Simulation summary

LiVRhTl (F-43m), on the lattice of LiTaRhTl
functional: EV93
me*: 0.69 mₑ

Ba2TlPCl2 (P-6m2), (0001) plane strained biaxially by +4.5%, remaining dimensions unchanged
functional: MS2
me*: 0.43 mₑ

W2MoS4Te2 (Cm)
functional: mTASK
remark: doubtful
me*: 0.71 mₑ

lithium hexafluorotantalate (P42/mcm)
functional: PBEsol
me*: 3.36 mₑ